Simulation summary

compound  space group  theory  result
Ba5In6  P-6m2  r2SCAN  product of resistivity and electron mean free path along the least favourable axis 43.5 ×10⁻¹⁶ Ω m²; charge-current spin polarization P_j 1 %
trigonal AlBa3O9Sb2  P-3m1  r2SCAN  closest Al–O contact distance 1.98 angstrom; closest Sb–O contact distance 2.03 angstrom; closest Ba–O contact distance 2.86 angstrom
rhombohedral CuTe2Zn  R3m  r2SCAN+rVV10  V_zz at the Cu nucleus -1.76 ×10²¹ V/m²; copper electric field gradient (EFG) asymmetry parameter 0.00; Cu quadrupolar coupling magnitude 9.39 MHz; highest pure quadrupole resonance frequency of copper 4.69 MHz; V_zz at the Zn nucleus 0.18 ×10²¹ V/m²; zinc electric field gradient (EFG) asymmetry parameter 0.00
Al3B28  P1  r2SCAN  n(Al 3p) per atom summed over filled states 1.2; band center ε_3p − E_F of occupied Al states -8.22 eV; n(B 2p) per atom summed over filled states 2.4; band center ε_2p − E_F of occupied B states -6.08 eV
monoclinic CrI6Nb  Cm  r2SCAN+U+rVV10  cell volume per atom 36.4 A^3/atom
tetragonal O6RuSr2Zn  I4/m  r2SCAN  closest Ru–O contact distance 1.91 angstrom; closest Zn–O contact distance 2.05 angstrom; closest Sr–O contact distance 2.59 angstrom
CoNi5Zn4  P4/mmm  r2SCAN with spin–orbit coupling  spin magnetisation 0.29 T
NaGdTeS  R3m  r2SCAN+rVV10  m_e* in the ab plane 0.68 m₀; effective electron mass in the c direction 0.79 m₀